Simulation summary

Q: What does BEEF-vdW give for TiCuAgF₈ (No. 156)?
A: The net magnetization is 0.05 μ_B/atom.

Task: estimate the HISS result for WCoNi2Ge2 (P4mm) (on the lattice of WPdNi2Ge2).
Answer: net magnetization 0.50 μ_B/atom

Q: What does PBEsol give for CoCu₃ (No. 65)?
A: The net magnetization is 0.32 μ_B/atom.

Task: estimate the AM05 result for CoPt7 (I4/mmm).
Answer: net magnetization 0.43 μ_B/atom

Q: What does HSE06 give for Cd2Mn2SeTe3 (P3m1) (on the lattice of Cd2Zn2SeTe3)?
A: The net magnetization is 1.25 μ_B/atom.

Task: estimate the LDA result for CsNiIrCl₆ (No. 149).
Answer: net magnetization 0.22 μ_B/atom

Q: What does BLYP give for MoFe₂Pt₃ (No. 123)?
A: The net magnetization is 1.09 μ_B/atom.

Task: estimate the r2SCAN result for Mn₂Fe₃Pt₂Ni₃ (No. 123) (remark: not the ground state).
Answer: net magnetization 1.93 μ_B/atom

Q: What does r2SCAN give for Ba₂DyBiO₆ (No. 225) (pressurized to 8 GPa)?
A: The net magnetization is 0.50 μ_B/atom.

Task: estimate the vdW-DF2 result for Hf₂Pt₂Co₂ZnGa (No. 115) (pressurized to 3 GPa).
Answer: net magnetization 0.27 μ_B/atom

Task: estimate the r2SCAN result for GdAu2Mg (Fm-3m) (on the lattice of GdAu2Li).
Answer: net magnetization 1.83 μ_B/atom

Task: estimate the PBEsol result for UPd₅Al₂ (No. 139).
Answer: net magnetization 0.27 μ_B/atom